Computed values

| formula | system | method | remark | removal energy (at the easiest site found, with any ligands taken from the surface) [eV] |
|---|---|---|---|---|
| Si(100)-p(2×2) + 5.1 I/nm², adsorbed on the bare buckled-dimer surface | removal of one surface atom as SiI4(g), 1.18 nm² surface cell | r2SCAN+rVV10 | not checked against measurements; an upper bound | 6.58 |
| β-Si₃N₄(0001) (6.0 NH₂ nm⁻², 6.0 NH nm⁻²) covered with 5.3 nm⁻² of adsorbed HF | removal of one surface atom as NH3(g), 1.50 nm² surface cell | HSE06//r2SCAN+rVV10 | not checked against measurements; an upper bound | 0.29 |
| initially bare monoclinic WO3(001), after adsorbing 1.8 HBr per nm² | removal of one surface atom as H2O(g), 1.08 nm² cell | rev-vdW-DF2//r2SCAN+rVV10 | not checked against measurements; an upper bound | 1.23 |
| initially bare ZrN(100) with 7.2 N per nm² removed and 3 F put in place of each | removal of one surface atom as NF3(g), 0.84 nm² surface cell | r2SCAN+rVV10 | not checked against measurements; a rebuilt layer, which a real surface needn't reach; an upper bound | 18.58 |
| Ge(110), with one H on each top Ge atom, after replacing 6.6 H per nm² by Br | removal of one surface atom as GeBr4(g), 1.36 nm² cell | HSE06//r2SCAN+rVV10 | not checked against measurements; an upper bound | 2.23 |
| MgO(111) pre-hydroxylated to 13.1 bridging OH/nm², with 13.1 OH/nm² subsequently displaced by F | removal of one surface atom as MgF2(g), 0.92 nm² surface cell | r2SCAN+rVV10 | not checked against measurements; an upper bound | 7.11 |
| H-covered NbN(100) at a coverage of 7.7 H atoms/nm², starting from the clean surface | removal of one surface atom as NH3(g), 0.78 nm² surface cell | r2SCAN+rVV10 | not checked against measurements; a rebuilt layer, which a real surface needn't reach; an upper bound | 1.46 |
| initially bare Rh(100), after adsorbing 10.5 F per nm² | removal of one surface atom as Rh(g), 1.15 nm² cell | rev-vdW-DF2//r2SCAN+rVV10 | not checked against measurements; an upper bound | 6.34 |
| 4H-SiC(0001̄) with one H on each top C atom, after adsorbing 6.1 HF per nm² | removal of one surface atom as CF4(g), 0.98 nm² surface cell | HSE06//r2SCAN+rVV10 | not checked against measurements; a rebuilt layer, which a real surface needn't reach; an upper bound; on the hexagonally stacked one of this polytype's two terraces | 9.66 |
| Ru(101̄0) surface carrying 4.4 adsorbed bromine atoms per nm², with no termination before adsorption | removal of one surface atom as RuBr4(g), 0.92 nm² surface cell | rev-vdW-DF2//r2SCAN+rVV10 | not checked against measurements; an upper bound; r2SCAN+rVV10's magnetism here may be an artefact | 11.00 |